Calculated properties

When tetragonal BiSbTh2 [P4/mmm] is calculated with r²SCAN, the r2SCAN electron-phonon resistivity at 300 K in the lowest-resistivity direction is 26.93 uOhm cm, the r2SCAN electrical resistivity anisotropy ratio (max/min) is 1.01, the ρ_ph(77 K) from Ziman's formula with r2SCAN is 6.03 uOhm cm, the r2SCAN phonon-limited TCR at 300 K is 0.34 % per K, the Drude mean free time of electrons at 300 K from the r2SCAN functional is 8.4 fs and the Drude plasma frequency calculated with r2SCAN is 4.65 eV.